Calculated properties

crystal  theory  remark  upper-limit estimate of log10(k_∞ / s⁻¹) at T = 200 °C  upper-limit estimate of log10(k_∞ / s⁻¹) at T = 300 °C  upper-limit estimate of log10(k_∞ / s⁻¹) at T = 400 °C
gas-phase reaction Si(GeH3)Cl3 → SiCl3 + GeH3  a collision-limit estimate on CCSD(T)//PBE0-D3(BJ)  not checked against measurements  -15.9  -9.9  -5.7
gas-phase reaction TiEt(NMe2)3 → TiEt(NMe2)2 + NMe2  a collision-limit estimate on PBE0-D3(BJ)  not checked against measurements  -15.6  -9.4  -5.0
the gas-phase reaction SiF3(StBu) → SiF3 + StBu  a collision-limit estimate on ωB97M(2)//PBE0-D3(BJ)  not checked against measurements  -24.4  -16.8  -11.4
gas-phase reaction TeCl(NH2) → TeCl + NH2  a collision-limit estimate on ωB97M-V//PBE0-D3(BJ)  not checked against measurements; spin-orbit coupling is treated only roughly  -8.2  -3.8  -0.7